First-principles data

crystal  system  theory  remark  result
amorphous In-Ga oxide (In:Ga = 3:1)  In atom (bonded to 6 O; 3.60 Å from the defect) at interstitial H (charge +1; as a hydroxyl; nearest metals Ga at 2.5 Å, In at 2.7 Å, Ga at 2.9 Å, Ga at 3.2 Å and In at 3.2 Å)  DFT-r2SCAN  such values missed their lab check, which had only other elements; a learned potential made the glass  ¹¹⁵In quadrupolar coupling constant C_Q -167 MHz; asymmetry parameter of the nuclear quadrupole interaction 0.50
amorphous indium zinc oxide with an atomic In:Zn ratio of 1:1  In atom (neighbours O at 2.05, 2.07, 2.09 and 2.10 Å; nearest metal Zn at 3.12 Å; 2.29 Å from the defect) at an O vacancy (charge +2; the missing O was bonded to 2 In and 2 Zn; nearest metals Zn at 2.1 Å, In at 2.3 Å, In at 2.5 Å, Zn at 3.0 Å and Zn at 3.1 Å)  HSE06 on r2SCAN geometries  such values missed their lab check, which had only other elements; a learned potential made the glass  ¹¹⁵In quadrupolar coupling constant C_Q 252 MHz; asymmetry parameter of the nuclear quadrupole interaction 0.62
amorphous indium gallium oxide with an atomic In:Ga ratio of 1:1  In atom (bonded to 5 O; 2.11 Å from the defect) at an O vacancy (charge +2; the missing O was bonded to 2 In and 1 Ga; nearest metals In at 2.1 Å, In at 2.7 Å, Ga at 3.0 Å, Ga at 3.1 Å and Ga at 3.2 Å)  LAK on r2SCAN geometries  such values missed their lab check, which had only other elements; a learned potential made the glass; includes a lasting rearrangement of the glass  ¹¹⁵In quadrupolar coupling constant C_Q 277 MHz
low-density amorphous InGaZnO4 (5.24 g/cm³)  In atom (bonded to 6 O; 3.84 Å from the defect) at an O vacancy holding one H (charge +1; as H on metal; the missing O was bonded to 2 In, 1 Ga and 1 Zn; nearest metals Ga at 1.8 Å, Zn at 2.0 Å, In at 2.5 Å, In at 3.1 Å and In at 3.7 Å)  HSE06 on r2SCAN geometries  such values missed their lab check, which had only other elements; a learned potential made the glass; the sign means little, as η is near 1  ¹¹⁵In quadrupolar coupling constant C_Q 230 MHz